DFT results

- amorphous HfO2 with 6.7 OH per nm², trichloro(propyl)silane adsorbed, 1.19 nm² cell: r2SCAN+rVV10 (remark: includes a rearrangement of the surface; one patch of a glass that a learned potential made) minimum Si(molecule)–O(surface) distance 1.72 angstrom, minimum Cl(molecule)–Hf(surface) distance 2.85 angstrom, minimum Cl(molecule)–H(surface) distance 2.13 angstrom, max. Δd/d_0 of the molecule's Si-Cl bonds on adsorption 14 %, net Bader charge of the adsorbed molecule 0.05 e